Computed values

formula	system	theory	remark	result
fluorinated monoclinic HfO2(-111), with 18.3 F per nm², then modified (O replaced by 2 F: 2.3 per nm²)	recoil ejection of HfF2 from the surface, kick along the outward normal to the group HfF2 as a whole, which has 5 Hf-F bonds to the surface and whose Hf lies 1.52 Å below the highest atom, 1.31 nm² cell at 0 K	r²SCAN+rVV10 on r²SCAN geometries	not checked against measurements	unrelaxed binding energy of HfF2 (cost of removal as a neutral unit, all atoms fixed) 15.85 eV
clean Ru(0001) surface after addition of 1.3 O/nm²	recoil ejection of RuO from the surface, kick along the outward normal to the group RuO as a whole with ligands that it shared with its neighbours, which has 9 Ru-Ru and 2 O-Ru bonds to the surface and whose Ru lies 1.09 Å below the highest atom, 0.76 nm² cell at 0 K	r²SCAN	this method missed its lab check on differences between elements' cohesive energies	unrelaxed binding energy of RuO (cost of removal as a neutral unit, all atoms fixed) 9.95 eV
amorphous InGaZnO4 with 2 F substituted for each O at 3.4 per nm², from the bare surface	recoil ejection of GaF from the surface, kick along the outward normal to the group GaF as a whole with ligands that it shared with its neighbours, which has 2 Ga-O, 2 Ga-F and 1 F-Zn bonds to the surface and whose Ga lies 1.52 Å below the highest atom, 1.16 nm² cell at 0 K	PBEsol on r²SCAN geometries	not checked against measurements; a learned potential made the glass	unrelaxed binding energy of GaF (cost of removal as a neutral unit, all atoms fixed) 9.40 eV
clean Cu(100) surface after addition of 1.0 Cl/nm²	recoil ejection of CuCl from the surface, kick along the outward normal to the group CuCl as a whole with ligands that it shared with its neighbours, which has 8 Cu-Cu and 3 Cl-Cu bonds to the surface and whose Cu lies 1.67 Å below the highest atom, 1.01 nm² cell at 0 K	r²SCAN+rVV10 on r²SCAN geometries	the same calculation in r2SCAN missed its lab check on differences between elements' cohesive energies	unrelaxed binding energy of CuCl (cost of removal as a neutral unit, all atoms fixed) 5.52 eV
clean Al(111) surface after addition of 10.9 Br/nm²	recoil ejection of AlBr2 from the surface, AlBr2 recoiling as a unit along the outward normal, bound to the surface by 2 Al–Br bonds, its Al initially 2.06 Å below the uppermost atom, 0.83 nm² supercell at 0 K	PBEsol on r²SCAN geometries	the same calculation in r2SCAN missed its lab check on differences between elements' cohesive energies	unrelaxed binding energy of AlBr2 (cost of removal as a neutral unit, all atoms fixed) 3.24 eV
initially clean NiAl(110) with 4.3 Cl atoms added per nm²	recoil ejection of Al from the surface, kick along the outward normal to the Al atom, which has 6 Al-Ni, 4 Al-Al and 1 Al-Cl bonds to the surface and lies 1.92 Å below the highest atom, 0.92 nm² cell at 0 K	PBEsol on r²SCAN geometries	not checked against measurements	unrelaxed removal energy of neutral Al (all atoms fixed) 6.12 eV
α-quartz SiO2(0001), geminal silanol density 9.7 nm⁻², OH-to-Cl conversion 0.7 nm⁻²	recoil ejection of SiCl(OH) from the surface, SiCl(OH) recoiling as a unit along the outward normal, bound to the surface by 2 Si–O bonds, its Si initially 1.60 Å below the uppermost atom, 1.44 nm² supercell at 0 K	r²SCAN	not checked against measurements	unrelaxed binding energy of SiCl(OH) (cost of removal as a neutral unit, all atoms fixed) 11.03 eV
MoS2 monolayer after addition of Cl at an areal density of 2.9 per square nanometre	recoil ejection of Cl from the surface, outermost Cl atom with 1 Cl-Mo bond to the surface, recoil along the outward surface normal, 1.40 nm² cell, 0 K	PBEsol on r²SCAN geometries	not checked against measurements	unrelaxed removal energy of neutral Cl (all atoms fixed) 3.62 eV
GaN(0001) carrying 3 Cl per 4 outermost Ga	recoil ejection of Cl from the surface, Cl atom 0.24 Å below the topmost atom, with 2 Cl-Ga bonds to the surface, recoil along the outward surface normal, 1.05 nm² cell, 0 K	PBEsol on r²SCAN geometries	not checked against measurements	unrelaxed removal energy of neutral Cl (all atoms fixed) 4.45 eV
diamond(111), with one H on each top C atom	recoil ejection of C from the surface, outward normal recoil of C (4 C-C surface bonds, depth 1.59 Å below the top atom), cell area 0.88 nm², 0 K	HSE06 on r²SCAN geometries	the same calculation in r2SCAN missed its lab check on differences between elements' cohesive energies	unrelaxed removal energy of neutral C (all atoms fixed) 16.01 eV
Si(100)(2×1) with OH–Si–Si–H dimers all oriented the same way in the row, after Cl replaces 0.8 OH/nm²	recoil ejection of SiCl from the surface, SiCl group with 3 Si–Si bonds to the solid and its Si at 2.10 Å below the outermost atom, launched as a whole along the outward normal, 1.18 nm² surface cell, T = 0 K	HSE06 on r²SCAN geometries	the same calculation in r2SCAN missed its lab check on differences between elements' cohesive energies	unrelaxed binding energy of SiCl (cost of removal as a neutral unit, all atoms fixed) 6.45 eV
initially clean GaAs(110) with 3.0 Cl atoms added per nm²	recoil ejection of GaCl from the surface, outward-normal kick to the whole GaCl group incl. shared ligands, 3 Ga-As and 1 Cl-Ga bonds to the surface, Ga 1.91 Å below the highest atom, 1.35 nm² cell, 0 K	PBEsol on r²SCAN geometries	not checked against measurements	unrelaxed binding energy of GaCl (cost of removal as a neutral unit, all atoms fixed) 4.92 eV
hydroxylated α-Al2O3(0001), with 5.1 terminal OH and 5.1 bridging OH per nm²	recoil ejection of Al(OH) from the surface, Al(OH) recoiling as a unit along the outward normal, bound to the surface by 3 Al–O bonds, its Al initially 2.31 Å below the uppermost atom, 1.37 nm² supercell at 0 K	RPBE on r²SCAN geometries	not checked against measurements	unrelaxed binding energy of Al(OH) (cost of removal as a neutral unit, all atoms fixed) 9.58 eV
clean W(110) surface after addition of 10.6 O/nm²	recoil ejection of W from the surface, outward normal recoil of W (10 W-W, 3 W-O surface bonds, depth 1.16 Å below the top atom), cell area 0.85 nm², 0 K	r²SCAN+rVV10 on r²SCAN geometries	the same calculation in r2SCAN missed its lab check on differences between elements' cohesive energies; the free atom's calculated spin isn't the real one's	unrelaxed removal energy of neutral W (all atoms fixed) 13.04 eV
initially bare Mo(110), then modified (added S: 3.6 per nm²)	recoil ejection of S from the surface, kick along the outward normal to the S atom, which has 4 S-Mo bonds to the surface and is outermost, 0.84 nm² cell at 0 K	r²SCAN+rVV10 on r²SCAN geometries	the same calculation in r2SCAN missed its lab check on differences between elements' cohesive energies	unrelaxed removal energy of neutral S (all atoms fixed) 6.79 eV
bare TiN(111), ending in Ti	recoil ejection of Ti from the surface, Ti recoil perpendicular to and away from the surface, outermost site, 3 Ti–N surface bonds, cell area 0.93 nm², 0 K	r²SCAN	not checked against measurements; r2SCAN probably overstates the slab's magnetism; the free atom's calculated spin isn't the real one's	unrelaxed removal energy of neutral Ti (all atoms fixed) 6.76 eV